Calculated properties

SrZrP2O8 (space group C2/m) / MACE-MPA-0+D3(BJ) (machine-learned potential) / mean atomic volume: 14 Å³ per atom
PtAu (space group P4/mmm), (3+3) SL / PET-MAD-S 1.6 (machine-learned potential) / mean atomic volume: 17 Å³ per atom
InGa4Sb5 (space group R3m), at 4.5 GPa / PET-OMAD-S (machine-learned potential) / mean atomic volume: 27 Å³ per atom
Ta2NiAl3 (space group P63/mmc), at 5 GPa / SOGGA / mean atomic volume: 14 Å³ per atom
Cd5Hg3S8 (space group P3m1), (0001)-plane biaxial strain: -1% / r2SCAN meta-GGA / mean atomic volume: 25 Å³ per atom
YScAl2N4 (space group P2/m), (001)-plane biaxial strain: +1.2% / GGA-PBEsol / mean atomic volume: 11 Å³ per atom
Ti3Co2Cu (space group P-3m1) / r2SCAN meta-GGA / mean atomic volume: 14 Å³ per atom
ZnCdHg3STe4 (space group Cm) / SG4 / mean atomic volume: 31 Å³ per atom
Ti2TaCu3 (space group P2/m) / HSE12+SOC / mean atomic volume: 15 Å³ per atom
Sc2SiTe (space group R3m) / MS0 / mean atomic volume: 24 Å³ per atom
Hf2NbS3Te3 (space group P3m1) / rVV10 / mean atomic volume: 26 Å³ per atom
Ca2SiTe4 (space group I-42m) / GGA-PBEsol / mean atomic volume: 39 Å³ per atom